Calculations on Sn4GeSiC2 [Pm] (8 GPa) with PET-MAD-S 1.6 (machine-learned potential) yield an average volume per atom of 20.0 Å³/atom.

With r2SCAN meta-GGA, we obtain for La4AgS7 [C2/m] ((010) biaxial strain, ε = -1.2%) a longest La bond length in the first coordination shell of 3.441 Å and a strain component in the direction normal to (010) of 0.995 %.

With DFT (PBEsol), we obtain for NaAlSiO4 [I-4] a volumetric mass density of 2.504 g cm⁻³, an average nearest-neighbor distance ⟨d_NN⟩ of 1.760 Å, an a of 5.007 Å, a lattice parameter c of 7.514 Å and a ⟨d⟩ from the Na site to its 4 NNs of 2.394 Å. Measurements on NaAlSiO4 (carnegieite) find a density of 2.51 g/cm³ (specific gravity).

Calculations on BeCdHgTe3 [P3m1] with DFT (PBEsol) yield a min. optical phonon freq. at Γ (imag. as negative) of 23.22 cm-1.

With r2SCAN+D3(BJ), we obtain for TaRe3S5Te3 [Pm] a formation enthalpy of -0.51 eV per atom.

Calculations on Ba2EuSb2 [P-3m1] with DFT (PBEsol) yield a magnetic moment per atom of 1.40 μ_B/atom.

With HSE06 hybrid DFT, we obtain for YTaIr2Sb2 [Pmn2_1] a calculated min. direct gap of 1.811 eV.

Calculations on RhCo4 [I4/m] with BEEF-vdW (remark: doubtful: it includes the strain energy of another functional's geometry) yield a formation enthalpy of 0.06 eV per atom.

With r2SCAN meta-GGA, we obtain for HgMg2S3 [P3m1] a CBM effective mass of 0.20 m0.

Calculations on C6H10Cl4N4Pt [P-1] (2 GPa) with r2SCAN+D3(BJ) (remark: doubtful) yield a CBM effective mass of 2.65 m0.

With OFR2, we obtain for Fe2Pt5Ni2Si [P4/mmm] a density of states within about 0.2 eV of the Fermi energy of 0.924 states/eV per atom, a spin polarisation near the Fermi level of -50.79 % and a largest atomic spin magnetic moment of 3.002 μ_B.

With r2SCAN meta-GGA, we obtain for Fe2Co7 [P-62m] a calculated E_g of 0.00 eV.

With DFT (PBEsol), we obtain for Y3NiZn2Al3 [P-62m] a density of states within about 0.2 eV of the Fermi energy of 0.698 states/eV per atom.

With r2SCAN meta-GGA, we obtain for Zr3Ni2Si3Ge [Cm] a volumetric mass density of 6.490 g cm⁻³, an average nearest-neighbor distance ⟨d_NN⟩ of 2.407 Å, an a of 9.729 Å, a length of lattice vector b of 3.953 Å, a lattice parameter c of 7.710 Å and an angle β between the conventional lattice vectors a and c of 109.0 degrees.

Calculations on CoFeAs [P4/nmm] with PET-OMat-S (machine-learned potential) yield a B_0 of 129 GPa.

With MACE-MPA-0+D3(BJ) (machine-learned potential), we obtain for MgVF6 [C2/m] ((100) biaxial strain, ε = +1%) an average volume per atom of 14.7 Å³/atom.

With M05-2X, we obtain for lithium metaaluminate [P6_3/mmc] (4 GPa) a calculated min. direct gap of 8.775 eV.

Calculations on FePdS2 [P-6m2] with HISS yield a magnetic moment per atom of 0.78 μ_B/atom.

With DFT (PBEsol), we obtain for HfPtGe [Pnma] an average volume per atom of 16.5 Å³/atom.

With rev-vdW-DF2, we obtain for Pd2TeSeO6 [Cm] (+2% [010] uniaxial strain) a calculated E_g of 0.87 eV.

Calculations on Pt5Li [P4/mmm] with LDA (VWN) yield a density of states within about 0.2 eV of the Fermi energy of 1.386 states/eV per atom.

Calculations on LaZr2Ge [Cmcm] with r2SCAN meta-GGA yield a formation enthalpy of -0.55 eV per atom.

With DFT (PBEsol), we obtain for AgZn2AlSe4 [Pm] (remark: without LO-TO splitting) a highest phonon wavenumber at q = 0 (without LO–TO splitting) of 386 cm-1.

Calculations on CsNa2TaSe3O [Cm] with DFT-LDA yield a calculated min. direct gap of 2.442 eV.